Simulation summary

Bis(ethylbenzene)molybdenum adsorbed on a full inhibitor layer of acetylacetone (enol) (bound by Hacac + NH2* → C5H7O2* + NH3; 3.4 per nm²), less one molecule per cell, on amorphous Si3N4 surface with 4.3 NH2 nm⁻² and 4.3 NH nm⁻² (1.16 nm² supercell) was studied in transition-state theory on rev-vdW-DF2//r2SCAN+rVV10 (remark: not checked against measurements; crowded by its periodic images; one patch of a glass that a learned potential made; the slab has a lower form; with estimated vibrations), where its Arrhenius activation energy of molecular desorption (250 °C) equals 0.75 eV, its log10 of the rate constant of molecular desorption in s⁻¹ (150 °C) equals 9.5, its log10 of the rate constant of molecular desorption in s⁻¹ (250 °C) equals 11.2 and its log10 of the rate constant of molecular desorption in s⁻¹ (350 °C) equals 12.4.
Tetrakis(dimethylamido)hafnium adsorbed on a full inhibitor layer of HCOOH (bound by HCOOH → CHO2* + ½ H2; 7.6 per nm²) on bare Ru(0001) (1.57 nm² cell) was studied in transition-state theory on r2SCAN+rVV10 (remark: not checked against measurements; with estimated vibrations), where its Arrhenius activation energy of molecular desorption (250 °C) equals 0.87 eV, its log10 of the prefactor of molecular desorption in s⁻¹ (250 °C) equals 19.1, its log10 of the rate constant of molecular desorption in s⁻¹ (150 °C) equals 8.7, its log10 of the rate constant of molecular desorption in s⁻¹ (250 °C) equals 10.7 and its log10 of the rate constant of molecular desorption in s⁻¹ (350 °C) equals 12.0.
Within transition-state theory on r2SCAN+rVV10, tricarbonyl(1,3-cyclohexadiene)ruthenium adsorbed on a full inhibitor layer of trimethoxy(propyl)silane (bound by Si(nPr)(OMe)3 + H* → SiC5H13O2* + CH4O; 2.8 per nm²), less one molecule per cell, on amorphous SiO2 with 4.1 OH per nm² (1.45 nm² cell) (remark: not checked against measurements; one patch of a glass that a learned potential made; the slab has a lower form; with estimated vibrations) is found to have a Arrhenius activation energy of molecular desorption (250 °C) of 0.60 eV, a log10 of the prefactor of molecular desorption in s⁻¹ (250 °C) of 18.1, a log10 of the rate constant of molecular desorption in s⁻¹ (150 °C) of 10.9 and a log10 of the rate constant of molecular desorption in s⁻¹ (250 °C) of 12.3.
Within transition-state theory on optB88-vdW//r2SCAN+rVV10, bis(cyclopentadienyl)dihydridomolybdenum adsorbed on a full inhibitor layer of butanethiol (bound by BuSH → C4H9* + S* + ½ H2; 2.7 per nm²) on pristine W(110) (1.48 nm² supercell) (remark: not checked against measurements; with estimated vibrations) is found to have a Arrhenius activation energy of molecular desorption (250 °C) of 0.75 eV, a log10 of the rate constant of molecular desorption in s⁻¹ (150 °C) of 8.0, a log10 of the rate constant of molecular desorption in s⁻¹ (250 °C) of 9.8 and a log10 of the rate constant of molecular desorption in s⁻¹ (350 °C) of 10.9.